First-principles data

[HSE06] NaMgAs (space group P-6m2, hexagonal) (remark: doubtful: it includes the strain energy of another functional's geometry): enthalpy of formation = -0.53 eV/atom
[PBEsol] LaCuSb (space group P-6m2, hexagonal): transverse wave speed c_T in a polycrystalline solid = 2.637 km s⁻¹, Debye temperature (elastic) = 302.1 K
[r²SCAN] SnSi4Ge2C (space group Pm, monoclinic), (001) in-plane biaxial strain of -1% (remark: without LO-TO splitting): highest phonon wavenumber at q = 0 (without LO–TO splitting) = 753 1/cm
[r²SCAN] BaRu2BGe2 (space group P4/mmm, tetragonal): ρ_0 × λ (∥ c) = 37.14 10⁻¹⁶ Ω m²